Calculated properties

interstitial Cl in amorphous In-Zn oxide (In:Zn = 1:5), charge -1, as a chloride ion, with Cl bonded to Zn at 2.44 Å, Zn at 2.59 Å, In at 2.72 Å, Zn at 2.78 Å
functional: r2SCAN
remark: a learned potential made the glass
highest harmonic LVM wavenumber of the defect in a rigid host: 244 cm⁻¹
Bader charge on that Cl atom: -0.68 e

(2×1)-reconstructed Si(100) surface with each dimer atom capped by a single F, etch step (*Si)2SiF2 + H2O(g) → (*Si)SiF2(OH) + *SiH (H2O breaking the Si-Si back bond; once the site has reacted with 1 F2), periodic slab with a lateral area of 1.18 nm²
functional: HSE06-D3(BJ)//r²SCAN+rVV10
remark: r2SCAN+rVV10 missed its lab check on barriers
activation energy Ea with respect to the adsorbed reactant state: 1.02 eV
E(TS) − E(separated reactants): 0.57 eV
Ea (reverse): 1.45 eV

gaseous TaBr
functional: r²SCAN-D4//PBE0-D3(BJ)
remark: spin-orbit coupling is treated only roughly; a ground state's spin is unsure
energy of the quintet relative to the triplet: -6.6 kJ/mol
relative energy of the broken-symmetry singlet (triplet = 0): 20.6 kJ/mol

O vacancy in the vicinity of the a-InGa3Zn2O8/a-Al2O3 interface, at a depth of 5.0 Å in amorphous InGa3Zn2O8 from interface 1, with 2 Ga and 2 Zn nearest neighbors
functional: TASK
remark: one site in one model; a metastable level in HSE06; the glass itself may hold the carrier; includes a wider rearrangement of the stack; not converged with the cell's size; a lower structure may be missing; the same calculation in HSE06 missed its lab check
thermodynamic charge-state transition energy (+2/+1) measured from the valence band top of amorphous InGa3Zn2O8: 1.90 eV

a-InGaO (In:Ga = 1:5), 13 O atoms (those within 4 Å of the defect) at an O vacancy holding one H (charge +1; as H on metal; the missing O was bonded to 3 Ga; nearest metals Ga at 1.8 Å, Ga at 2.2 Å, Ga at 2.3 Å, Ga at 2.8 Å and Ga at 3.4 Å)
functional: r2SCAN
remark: not checked against measurements; a learned potential made the glass; without the cell's charged background, about 0.2 eV higher per unit of positive charge
initial-state ⟨EB(defect) − EB(no defect)⟩ for the O 1s level of the same atoms: 0.21 eV

an isolated pair of neutral C and K atoms, lowest electronic state found, head-on collision, by centre-of-mass energy
functional: scalar-relativistic PBE0
remark: not checked against measurements
r_min at 1 eV: 1.716 Å
r_min at 3 eV: 1.516 Å
r_min at 10 eV: 1.211 Å
r_min at 30 eV: 0.972 Å
r_min at 100 eV: 0.739 Å
r_min at 300 eV: 0.518 Å

bare molybdenum(110), bis(ethylbenzene)molybdenum adsorbed on a full inhibitor layer of acetylacetone (enol) (bound by Hacac → C5H7O2* + ½ H2; 3.3 per nm²), less one molecule per cell,, 1.54 nm² surface unit cell, gas-phase pressure of 10 Pa
functional: transition-state theory on optB88-vdW//r²SCAN+rVV10
remark: not checked against measurements; with estimated vibrations
log10 of the equilibrium site occupancy (fraction of sites) by the intact molecule at 250 °C, neglecting reactions: -4.8

the reaction Ru(C2H5)Cl3* → RuCl3* + C2H5* on Ru(0001)
functional: rev-vdW-DF2
remark: further bonds break past the saddle
breaking Ru-C bond distance at the TS: 2.82 Å
ν_imag of the transition state (magnitude, slab frozen): 210 cm⁻¹
q_Bader(ads) at the TS: -1.09 e
zero-point energy correction to the forward activation energy: -0.09 eV

the second transition state in the aqueous cleavage of the Ge-O bond of Ge(OH)F2-OGe(OH)3 (a cluster model of GeO2) by H2O2 (keeping its O-O bond), 3 further explicit waters, etchant at 1 mol/L, associative path; at this point: Ge-O forms
functional: B3LYP-D4/C-PCM
distance between the central Ge and the leaving O: 1.791 Å
modulus of the imaginary frequency ωi: 66 cm⁻¹
interatomic distance r(Ge-O) for the developing bond: 2.651 Å
angle of the bond being formed to the leaving-group bond: 73 deg

amorphous phase of In-Ga-Zn-O with 5:1:3 cation stoichiometry, In atom (bonded to 6 O; 3.46 Å from the defect) at an O vacancy (charge 0; the missing O was bonded to 3 In and 1 Ga; nearest metals In at 2.0 Å, In at 2.1 Å, In at 2.3 Å, Ga at 2.6 Å and In at 3.5 Å)
functional: r2SCAN
remark: not checked against measurements; a learned potential made the glass; it may ionize in a larger cell; with the core hole its sign may differ
initial-state In 1s core-level binding energy shift relative to the In average in the defect-free film: -0.05 eV
initial-state In 1s core-level binding energy shift relative to the same atom in the defect-free structure: -0.12 eV

low-density a-InGaZnO4 (ρ = 5.53 g/cm³), O atom (bonded to 2 In, 1 Ga and 1 Zn; 2.87 Å from the defect) at interstitial H (charge -1; as H on metal; nearest metals Ga at 1.5 Å, Ga at 2.5 Å, Ga at 2.6 Å, Zn at 3.2 Å and Ga at 3.4 Å)
functional: HSE06 on r²SCAN geometries
remark: such values missed their lab check; a learned potential made the glass; usually not the lowest form at this charge; includes a lasting rearrangement of the glass
¹⁷O QCC (C_Q): -2.25 MHz

reaction of the HF2⁻ anion with Si(CH3)(NH2)2–NHSiH3 (model compound for SiCN) that cleaves the Si–N linkage in water, 3 additional explicit water molecules, 1 M etchant, associative mechanism
functional: ωB97M-V/SMD//B3LYP-D4
remark: this method missed its lab check
Gibbs free energy of the reactant complex relative to the separated reactants at 25 °C: 21.4 kJ/mol
activation free energy from the separated reactants to the first transition state (Si–F bond formation) at 25 °C: 32.7 kJ/mol
Gibbs free energy of the first intermediate (adduct) relative to the separated reactants at 25 °C: -25.9 kJ/mol
G(INT2, adduct) − G(separated reactants) at 25 °C: 52.7 kJ/mol
ΔG(separated reactants → adduct IM3) at 25 °C: 6.9 kJ/mol
free energy of the Si–N bond-breaking transition state TS4 relative to the isolated reactants at 25 °C: 19.0 kJ/mol

amorphous phase of In-Ga-Zn-O with 4:1:1 cation stoichiometry, O atom (bonded to 3 In and 1 Zn; 2.81 Å from the defect) at interstitial H (charge +1; as a hydroxyl; nearest metals Zn at 2.3 Å, In at 2.6 Å, Ga at 2.7 Å, In at 2.7 Å and In at 2.9 Å)
functional: r2SCAN
remark: such values missed their lab check; a learned potential made the glass; includes a lasting rearrangement of the glass
¹⁷O QCC (C_Q): 2.96 MHz
quadrupolar asymmetry: 0.46

reaction Al(CH3)3* → Al(CH3)2* + CH3* on Al/Ni-terminated NiAl(110) precovered with 1.2 acac per nm², 1.64 nm² cell, acac: acetylacetonate
functional: optB88-vdW//rev-vdW-DF2
remark: the same calculation in rev-vdW-DF2 missed its lab check on clean surfaces' barriers; the clean surface's cell may differ in width
change in transition-state energy from the clean surface, with both energies relative to the gas: -0.13 eV

bare TiN(100) slab, reaction [C6H3N3]H* + RuO4 → [C6H3N3]ORuO2(OH)* at a full inhibitor layer of benzotriazole (bound by benzotriazole → C6H4N3* + ½ H2; 5.0 per nm²), 1.78 nm² surface unit cell, gas-phase pressure of 10 Pa
functional: transition-state theory on r²SCAN+rVV10
remark: not checked against measurements; from a constrained structure, not a true saddle; the true top may be higher; with estimated vibrations
log10(k_−1/s⁻¹) for the reverse step at 250 °C: -2.5
log10 of the probability of reaction per gas-surface collision at 250 °C: -4.4

gaseous Ga(O)Me, name: methyloxogallium
functional: ωB97M-V//ωB97X-D3(BJ)
remark: not checked against measurements
vertical ionization energy: 9.44 eV
adiabatic IP: 9.15 eV
adiabatic electron affinity (AEA): 0.52 eV
E(neutral) − E(anion) at the anion's equilibrium geometry: 1.47 eV

CHCHCHCHC adsorbed on the Si-terminated (10-11) surface of hexagonal MoSi2
functional: rev-vdW-DF2
shortest interfacial C–Si bond, adsorbate C to surface Si: 1.88 Å
shortest interfacial C–Mo bond, adsorbate C to surface Mo: 2.28 Å
max. C-C bond length (adsorbate): 1.48 Å
r_max(C–H), adsorbate-internal bonds: 1.10 Å

threefold-coordinated N with a dangling bond (bonded to two Si and one Al) near Si3N4/Al0.25Ga0.75N interfaces on polar Al0.25Ga0.75N faces, 1.2 Å into the amorphous Si3N4 from interface 1, the metal face, (0001), of Al0.25Ga0.75N against Si3N4, total charge 0, reaction: N• + H2 → N-H + H
functional: r2SCAN
remark: one path at one site in one model; the released atom ends up bonded, not free; an end point may not be fully relaxed; the start is hardly a minimum; only H's modes are counted, with one too many at the saddle; not checked against measurements
vibrational zero-point term in the forward activation barrier for ¹H: -0.026 eV
forward-barrier shift from zero-point motion with deuterium: -0.018 eV
zero-point vibrational energy correction to the reverse activation barrier, ordinary hydrogen (¹H): -0.102 eV
change in reverse barrier height due to zero-point energy, D case: -0.072 eV
change in reaction energy due to zero-point energy, for hydrogen: 0.076 eV
reaction-energy shift from zero-point motion for ²H: 0.054 eV

wurtzite ZnO (space group P63mc), F on O's site next to a vacancy of Zn, charge +1, spin 1, about Cs symmetry
functional: DD-PBE0 on HSE06 geometries
integrated spin density summed over all F sites: 0.00 electrons
integrated spin density summed over all O sites: 1.95 electrons
integrated spin density summed over all Zn sites: 0.05 electrons

a free-standing (211) film of 5 cation layers cut from antipolar orthorhombic (Pbca) HfO2, indexed on a 10.0 × 5.2 × 5.0 Å cell, at -3% biaxial strain, bare
functional: r²SCAN+rVV10
remark: not checked against measurements; the k-mesh can miss a band edge
two-surface average ionization energy (IE): 7.31 eV
χ (mean of both faces): 2.97 eV
calculated Eg (counting any surface states): 4.3 eV

scandium-doped tetragonal Hf0.5Zr0.5O2 (space group P42/nmc) with Sc on 12.5% of its cation sites and compensating vacancies on 3.12% of its O sites, in-plane lattice fixed to the polar phase's (111) plane at +2% biaxial strain, most stable orientation of this phase, one Hf14Zr14Sc4O62 special quasirandom structure
functional: r2SCAN
remark: not checked against measurements; the tetragonal cell is distorted, and is tetragonal only on average
tr(ε∞)/3: 4.77

amorphous In2O3 (a-In2O3), O atom (bonded to 4 In at 2.23 to 2.26 Å), quenched structure 4, no defects
functional: r²SCAN with semicore states
remark: such values missed their lab check; a learned potential made the glass
¹⁷O QCC (C_Q): -1.96 MHz

intermediate in the aqueous cleavage of the Si-O bond of Si(OSiH3)3-OH (a cluster model of SiO2) by water (helped by H3PO4), 3 further explicit waters, etchant at 1 mol/L, associative path; at this point: adduct
functional: ωB97M-V/SMD//B3LYP-D4
WBI of the Si–O bond to the leaving group: 0.36
IAO-derived charge of the silicon center: 1.87 e
IAO partial charge of the leaving oxygen atom: -0.70 e

the gas-phase reaction AlH2(acac) → AlH(acac) + H, acac: acetylacetonate
functional: a collision-limit estimate on ωB97M(2)//PBE0-D3(BJ) with Lindemann falloff
remark: not checked against measurements
decadic logarithm of the maximum rate coefficient in s⁻¹ at 300 °C in 100 Pa of N2: -15.2